DFT results

[r2SCAN+rVV10] aminated monoclinic HfO2(001) (3.8 bridging NH2/nm², 3.8 bridging OH/nm²) after adsorption of 1.9 HCl/nm², periodic surface cell, 1.05 nm² in area (remark: a rebuilt layer, which a real surface needn't reach; from a provisional projection; the starting surface has a lower form): mean ICOHP of the intact back bonds to N, O before the modification (surface Hf bonded to 1 Cl of the added atoms) = -4.70 eV, mean ICOHP of the intact back bonds to N, O after the modification (surface Hf bonded to 1 Cl of the added atoms) = -4.55 eV